First-principles data

B3LYP-D4/C-PCM gives the aqueous OH⁻ cleavage transition state of the Ge-Se bond in the GeH₂(OH)-SeGeH₃ cluster model of GeSe (3 further explicit waters, etchant at 1 mol/L, direct path with no adduct; at this point: Ge-O forms, Ge-Se breaks and H transfer) a Ge-Se distance (bond to the leaving group) of 2.521 Å, a magnitude of the imaginary frequency of 633 cm-1, a Ge-O distance (forming bond) of 2.262 Å and an angle between the forming bond and the bond to the leaving group of 179 degrees.